Computed values

α-quartz SiO2 (P3221), interstitial B, charge -1 by DFT-r2SCAN (remark: such values missed their lab check) → initial-state O 1s core-level shift (CLS, binding-energy scale) from pristine bulk for one atom in the shell 3.1 Å from the defect center, higher in value of the shell's 2 site classes -0.73 eV, O 1s binding energy shift relative to defect-free bulk in the initial-state approximation (single atom 3.4 Å from the defect centre) -0.84 eV, initial-state O 1s ΔBE referenced to the defect-free host (1 atom, distance to defect center 3.6 Å, algebraic minimum over 2 nonequivalent sites at that distance) -0.93 eV, initial-state O 1s core-level shift (CLS, binding-energy scale) from pristine bulk for one atom in the shell 3.6 Å from the defect center, higher in value of the shell's 2 site classes -0.80 eV, O 1s binding energy shift relative to defect-free bulk in the initial-state approximation (single atom 4.1 Å from the defect centre) -2.13 eV